First-principles data

Formula, Space group, Case, Theory, Remark, Quadrupole coupling eQVzz/h of ¹⁷O [MHz], Net spin on the atom (in its Voronoi cell) [electrons]
HfZrO4, Pc, "La on Zr's site next to interstitial H, polar orthorhombic phase, Hf and Zr in alternate (001) planes, charge +1, spin 1/2, about C1 symmetry, nucleus: O with 1 O at 2.07 Å, 2 Hf at 2.19 to 2.34 Å and 2 Zr at 2.22 to 2.26 Å, 2.07 Å from the atom with the most spin", r2SCAN on HSE06 geometries, "a lower, rearranged state exists", -6.04, 0.387
InGaZnO4, P2/m, "Zn_Ga–Hf_In complex, Ga and Zn ordered in rows, charge +1, spin 1/2, on the In site with 6 O at a mean 2.19 Å, about Cs symmetry, nucleus: O with 1 Ga at 1.95 Å and 3 In at 2.18 to 2.25 Å, 2.69 Å from the atom with the most spin", r2SCAN on HSE06 geometries, -, -1.35, 0.034
cubic In2O3, -, "Zn_In–Al_In complex, charge 0, spin 1/2, on the In site with 6 O at a mean 2.18 Å and the In site with 6 O at a mean 2.19 Å, about C1 symmetry, nucleus: O with 1 Al at 1.99 Å and 2 In at 2.24 to 2.35 Å, with the most spin", r2SCAN on HSE06 geometries, "a lower, rearranged state exists", -10.8, 0.704
m-HfO2, -, "Y_Hf–Y_Hf complex, charge -1, spin 1/2, about C1 symmetry, nucleus: O with 2 Hf at 1.99 to 2.12 Å and 1 Y at 2.17 Å, 2.9 Å from the atom with the most spin", r2SCAN on HSE06 geometries, "a lower, rearranged state exists", -1.33, 0.042